- nitrided 4H-SiC(11-20)/SiO₂ stack, Si atom (bonded to 1 H at 1.79 Å and 3 C at 1.83 to 1.86 Å; bonded to the added H; 3.9 Å into the 4H-SiC from the interface) at interstitial H (charge +1; 3.3 Å into the 4H-SiC from the interface) in a stack: hybrid DFT (HSE06) (remark: one small model of the interface) q_Si (IAO, ground state) 1.11 e
- La_Ta substitutional defect in amorphous Ta₅₀N₃₂O₁₈, averaged over the different sites: PBEsol on r2SCAN geometries (remark: not checked against measurements; a learned potential made the glass; only 2 sites gave a value; sites were chosen for an easy hop of the host's atom) vacancy-mediated migration barrier into an adjacent Ta vacancy 1.00 eV
- a Si vacancy near the interface of Al2O3 on Si(001), 0.2 Å into the Si from interface 1, the upper (001) face of Si against Al2O3, at a site bonded to 2 O + 2 Si, Fermi level at the VBM of Si, against Si: hybrid DFT (HSE06) (remark: one site in one model; includes a wider rearrangement of the stack; its rebonding leaves an atom further out short of a bond; not checked against measurements) formation energy (q = 0) 0.97 eV
- isolated Ni adatom on single-layer WS₂: HSE06//r2SCAN+rVV10 (remark: the same calculation in r2SCAN+rVV10 missed its lab check on barriers) lowest-barrier direction's hop activation energy 0.855 eV
- tetragonal strontium titanium trioxide in I4/mcm, #140, Tc replacing Ti (Tc_Ti), total magnetization (μB): 3 for q = 0, 2 for q = -1: hybrid DFT (HSE06) (remark: depends on the cell's size; may include a distortion of the host itself) (0/−1) acceptor level above the valence band 3.27 eV, (0/−1) acceptor level below the conduction band 0.08 eV
- unsupported (100) thin film of β-phase (C2/m) Ga₂O₃ with a thickness of 6 cation layers, indexed on a 12.2 × 3.0 × 5.8 Å cell, 2×1 cell, bare, 1 Al for Ga per 35 Å² cell, dopants in the middle layers: r2SCAN on r2SCAN+rVV10 geometries (remark: not checked against measurements) solution energy (taking up corundum and giving off β-Ga2O3) 0.078 eV per Al, magnitude of the doping-induced change in the vacuum-level step 0.12 eV
- a-InGaO (In:Ga = 1:5), In atom (bonded to 6 O; 2.43 Å from the defect) at an O vacancy holding two H (charge +2; as one H on metal and a hydroxyl; the missing O was bonded to 3 Ga; nearest metals Ga at 1.9 Å, Ga at 2.2 Å, Ga at 2.3 Å, In at 3.5 Å and Ga at 3.7 Å): LAK on r2SCAN geometries (remark: such values missed their lab check, which had only other elements; a learned potential made the glass) ¹¹⁵In NMR quadrupolar coupling parameter C_Q 206 MHz
- glassy As₂Se₃, reaction Se-Se + H2O → Se-OH + H-Se of one molecule with one Se-Se bond, at one 2.36 Å bond picked for a low product, with the attacked Se bonded to 1 Se and 1 As, and the leaving Se to 1 Se and 1 As at an angle of 108° to the bond: r2SCAN+rVV10 (remark: this method missed its lab check on reaction energies; a learned potential made the glass) E(product) − E(empty glass) − E(free molecule) 0.90 eV